Calculated properties

Mg1 Pr1 Sn1 (#139); r²SCAN; G-modulus: 39 GPa; modulus of elasticity in tension: 96 GPa
Ge1 La2 P1 (#63); r²SCAN; G-modulus: 40 GPa; modulus of elasticity in tension: 101 GPa
CaV2O4 (P21/c); r2SCAN+U; G-modulus: 101 GPa; modulus of elasticity in tension: 257 GPa
DyAgO2 (R-3m); r²SCAN; G-modulus: 31 GPa; modulus of elasticity in tension: 85 GPa
Cu1 Np1 S2 (#14); r²SCAN; G-modulus: 43 GPa; modulus of elasticity in tension: 109 GPa
Ca1 O5 V2 (#59); r2SCAN+U; G-modulus: 49 GPa; modulus of elasticity in tension: 122 GPa
ZnMnCl4 (P21/c); r2SCAN+U+rVV10; G-modulus: 12 GPa; modulus of elasticity in tension: 31 GPa
AcHg2O (P21/m); r²SCAN; G-modulus: 14 GPa; modulus of elasticity in tension: 39 GPa
gallium iron oxide (FeGaO₃) (#148); r2SCAN+U; G-modulus: 96.6 GPa; modulus of elasticity in tension: 254 GPa
Mo1 O3 Y1 (#62); r2SCAN+U+rVV10; G-modulus: 73 GPa; modulus of elasticity in tension: 194 GPa
monoclinic vanadium trioxide; r2SCAN+U; G-modulus: 98 GPa; modulus of elasticity in tension: 255 GPa; vs measured: V2O3 (α-Al2O3 type (trigonal), R-3c): shear modulus 81.2 GPa (single crystal, 298 K, Hill average, ultrasonic pulse)
Pt4Cu3Ge (I4/mmm); r²SCAN; G-modulus: 63 GPa; modulus of elasticity in tension: 171 GPa
antiperovskite La3InO (Pm-3m); r2SCAN+rVV10; G-modulus: 41 GPa; modulus of elasticity in tension: 105 GPa
Hg3 Se1 Te2 (#44); r2SCAN+rVV10; G-modulus: 13 GPa; modulus of elasticity in tension: 36 GPa
V2RhC (P63/mmc); r²SCAN; G-modulus: 112 GPa; modulus of elasticity in tension: 294 GPa
ZrTaC2 (I41/amd); r²SCAN; G-modulus: 207 GPa; modulus of elasticity in tension: 501 GPa
LuYO2(O2) (Cm); r2SCAN+rVV10; G-modulus: 68 GPa; modulus of elasticity in tension: 180 GPa
Ba4 N4 U1 (#5); r²SCAN; G-modulus: 22 GPa; modulus of elasticity in tension: 56 GPa
S1 Sc2 Zn1 (#63); r²SCAN; G-modulus: 51 GPa; modulus of elasticity in tension: 129 GPa
Ti2ZnN (Cmcm); r²SCAN; G-modulus: 111 GPa; modulus of elasticity in tension: 273 GPa
ordered Mg₀.₇₅Zn₀.₂₅O (#8); r²SCAN; G-modulus: 48 GPa; modulus of elasticity in tension: 128 GPa
Mg7 N6 Si1 (#72); r²SCAN; G-modulus: 90 GPa; modulus of elasticity in tension: 220 GPa
Ru2SiB2 (I4/mmm); r²SCAN; G-modulus: 176 GPa; modulus of elasticity in tension: 442 GPa
nickel monoxide (NiO) (#225); r2SCAN+rVV10; G-modulus: 103 GPa; modulus of elasticity in tension: 267 GPa; vs measured: shear modulus 84 GPa (298 K, fully dense), Young's modulus 220 GPa (298 K, fully dense)